Computed values

zinc-blende InP (F-43m), Na on In's site, in its lowest form at each charge
functional: DD-r²SCAN
relaxation volume (charge -1, Fermi level at the valence band top): 7.4 Å³
relaxation volume (charge -1, Fermi level at the conduction band bottom): -6.7 Å³
slope of the formation energy with tensile biaxial strain in the (001) plane (charge -1, Fermi level at the valence band top): -30 meV/%
slope of the formation energy with tensile strain under uniaxial stress along [110] (charge -1, Fermi level at the valence band top, minimum over orientations): -26 meV/%
slope of the formation energy with tensile strain under uniaxial stress along [110] (charge -1, Fermi level at the valence band top, maximum over orientations): -4 meV/%

Pt (platinum), V_{Pt}-W_{Pt} pair, in the lowest-energy configuration along its migration path
functional: GGA-PBEsol
remark: this method missed its lab check
relaxation volume: -6.6 Å³

NiSi (nickel monosilicide) (Pnma), Mn_{Si} defect
functional: r²SCAN
relaxation volume (192-site supercell): 2.7 Å³
distance from the defect atom to the nearest Ni atom: 2.41 Å
displacement of the Mn defect atom from the center of its site: 0.19 Å
Bader charge of the Mn defect atom: 0.80 e
local magnetic moment of the Mn defect atom along the cell's: 3.91 μB

TiSi2 (Cmcm), W on Si's site, the 4c Si site whose nearest neighbor is Si at 2.51 Å
functional: r²SCAN
relaxation volume (216-site supercell): 7.5 Å³
distance from the defect atom to the nearest Si atom: 2.54 Å
displacement of the W defect atom from the center of its site: 0.30 Å
Bader charge of the W defect atom: -0.16 e

ordered Hf0.5Zr0.5O2 (Pc), N_{O} defect, ordered alloy, lowest-energy configuration for each charge state
functional: HSE
remark: not checked against measurements
relaxation volume (charge -1, Fermi level at the valence band top): 2.5 Å³
relaxation volume (charge -1, Fermi level at the conduction band bottom): 0.8 Å³
slope of the formation energy with tensile biaxial strain in the (001) plane (charge -1, Fermi level at the valence band top): -28 meV/%
slope of the formation energy with tensile strain under uniaxial stress along [100] (charge -1, Fermi level at the valence band top): 19 meV/%

diamond (carbon), He_{i} defect, in the lowest-energy configuration along its migration path
functional: HSE
remark: the same calculation in r2SCAN missed its lab check
relaxation volume (charge 0): 4.1 Å³

GaN (gallium(III) nitride), Ga_{i} defect, global-minimum configuration found for each charge state
functional: HSE
remark: not checked against measurements
relaxation volume (charge +2, Fermi level at the valence band top): 18.1 Å³
relaxation volume (charge +2, Fermi level at the conduction band bottom): 30.3 Å³
slope of the formation energy with tensile biaxial strain in the (001) plane (charge +2, Fermi level at the valence band top): -314 meV/%
slope of the formation energy with tensile strain under uniaxial stress along [100] (charge +2, Fermi level at the valence band top): -107 meV/%

Rh (metallic rhodium), V_{Rh}-Mn_{Rh} pair, in the lowest-energy configuration along its migration path
functional: r²SCAN
remark: a rival form or path lies close; the same calculation in PBEsol missed its lab check
relaxation volume: -4.6 Å³

cubic scandium(III) oxide (Ia-3), C_{i} defect, in the lowest-energy configuration along its migration path
functional: GGA-PBEsol
remark: a rival form or path lies close; not checked against measurements
relaxation volume (charge +4, Fermi level at the valence band top): 17.1 Å³
relaxation volume (charge +4, Fermi level at the conduction band bottom): 21.0 Å³

CoSi2 (cobalt disilicide) (Fm-3m), F_{i} defect
functional: r²SCAN
relaxation volume (192-site supercell): 14.7 Å³
distance from the defect atom to the nearest Si atom: 1.79 Å
Bader charge of the F defect atom: -0.97 e

Al (aluminium), Li_{Al} defect
functional: r²SCAN
remark: the same calculation in PBEsol missed its lab check
relaxation volume: 0.0 Å³
slope of the formation energy with tensile biaxial strain in the (111) plane: 0 meV/%
slope of the formation energy with tensile strain under uniaxial stress along [100]: 0 meV/%

AlN (aluminium nitride), Si_{Al}-O_{N} pair, global-minimum configuration found for each charge state
functional: r²SCAN
remark: the pair may not be bound; not checked against measurements
relaxation volume (charge +2, Fermi level at the valence band top): -2.5 Å³
relaxation volume (charge +2, Fermi level at the conduction band bottom): 11.0 Å³
slope of the formation energy with tensile biaxial strain in the (001) plane (charge +2, Fermi level at the valence band top): 249 meV/%
slope of the formation energy with tensile strain under uniaxial stress along [100] (charge +2, Fermi level at the valence band top): 89 meV/%

alpha-Al2O3 (R-3c), interstitial N, in its lowest form at each charge
functional: HSE
remark: not checked against measurements
relaxation volume (charge -1, Fermi level at the valence band top): 9.7 Å³
relaxation volume (charge -1, Fermi level at the conduction band bottom): 1.5 Å³
slope of the formation energy with tensile biaxial strain in the (001) plane (charge -1, Fermi level at the valence band top): -334 meV/%
slope of the formation energy with tensile strain under uniaxial stress along [100] (charge -1, Fermi level at the valence band top, minimum over orientations): -167 meV/%
slope of the formation energy with tensile strain under uniaxial stress along [100] (charge -1, Fermi level at the valence band top, maximum over orientations): -77 meV/%

Ti2AlN (P63/mmc), H migration by the interstitial mechanism, at the highest saddle for diffusion within the (001) plane, H next to 1 Al and 2 Ti
functional: r²SCAN
remark: rough, from a coarse k-mesh
relaxation volume: 1.6 Å³

β-Ga2O3 (C2/m), Mo on Ga's site, in its lowest form at each charge
functional: r²SCAN
remark: not checked against measurements
relaxation volume (charge +2, Fermi level at the valence band top): 4.3 Å³
relaxation volume (charge +2, Fermi level at the conduction band bottom): 18.7 Å³

beta-trisilicon tetranitride (P63/m), Rh_{Si} defect, global-minimum configuration found for each charge state
functional: DD-r²SCAN
remark: not checked against measurements
relaxation volume (charge 0): 5.9 Å³